Simulation summary

## AlGa$_5$As$_6$ (P31m)
PBE+D3(BJ) results
remark: doubtful: it includes the strain energy of another functional's geometry
E$_{mix}$ (ref. GaAs and AlAs, both P63mc): 1.803 meV atom⁻¹